{"formula": "B5AsN4", "sg": "P21", "xc": "r2SCAN+rVV10", "energy of formation [eV/atom]": -1.0}
{"formula": "Ni9Cu3Ge10Si2", "sg": "Pm, #6", "xc": "DFT-PBEsol", "shear modulus [GPa]": 50, "Young's modulus [GPa]": 135}
{"formula": "YIrW3O12", "sg": "R-3", "xc": "DFT-r2SCAN", "energy of formation [eV/atom]": -2.3}
{"formula": "Zr4Fe4Ge7", "sg": "I4/mmm, #139", "xc": "DFT-r2SCAN", "energy of formation [eV/atom]": -0.5}